First-principles data

Compound, Symmetry, System, Functional, Remark, Result
V3TiO8, "P2/m, #10", -, PW91, -, D(E) averaged from about 0.4 eV below to about 0.4 eV above E_F 0.449 states/eV per atom; spin polarization around the Fermi energy 86.91 %; largest local spin magnetic moment μ_spin 1.119 μ_B
Ga2Ni2S4Br3Cl, -, 2D form, DFT (PBEsol), doubtful, work function Φ 5.46 eV
wurtzite magnesium selenide, -, "(10-10) facet, 7.3 Å thick", PET-MAD-S 1.6 (machine-learned potential), -, surface energy σ 0.48 J/m2
AlGaInP3, "Cm, #8", "neutral V_Al center, supercell size: 36 atoms, reference: pure elements", DFT (PBE), -, formation energy 4.88 eV
BiSb3Se2Te4, "Cm, #8", "neutral Te_i center, supercell size: 30 atoms", PBE+D3(BJ), -, max. displacement of host atoms 1.589 Å
rhombohedral BTO, -, "neutral V_Ti center, supercell size: 35 atoms, reference: pure elements", DFT (PBE), doubtful: it includes the strain energy of another functional's geometry, formation energy 13.87 eV
GeAsSe, -, 2D form, DFT (PBEsol), -, a 5.032 Å; b-axis length 10.18 Å; thickness d from the bottommost to the topmost atom 3.398 Å
Zr2SSe2Te, "P3m1, #156", "I_Te center (site 2 of 2), substitution level 1/8", r2SCAN+D3(BJ), -, D(E) averaged from about 0.4 eV below to about 0.4 eV above E_F 0.317 states/eV per atom